First-principles data

| Crystal | System | Functional | Remark | Result |
|---|---|---|---|---|
| Pca2_1 Hf0.5Zr0.5O2 (111) slab in vacuum (5 cation layers) | polar axis c, Hf and Zr in alternate planes, with 5 H2O taken up on each face per 45 Å² cell | LDA on r2SCAN+rVV10 geometries | not checked against measurements; some molecules are loosely bound and turn easily; sensitive to the arrangement of H | ΔE_vac (P+ surface minus P− surface) -2.43 eV |
| a free-standing (111) film of 2 cation layers cut from polar orthorhombic (Pca21) HfO2 | polar axis c, with 4 H2O taken up on each face per 45 Å² cell | r2SCAN+rVV10 | not checked against measurements; some molecules are loosely bound and turn easily; sensitive to the arrangement of H | ΔE_vac (P+ surface minus P− surface) -0.39 eV; IE shift vs. bare film (from bulk E_v, avg. of both faces) -1.48 eV |
| Pca2_1 ZrO2 (001) slab in vacuum (6 cation layers) | polar axis c, at -3% biaxial strain, with 1 × (OH⁻ added on the positive face and H⁺ added on the negative face) per 25 Å² cell | r2SCAN on r2SCAN+rVV10 geometries | not checked against measurements; sensitive to the arrangement of H | ΔE_vac (P+ surface minus P− surface) -0.77 eV |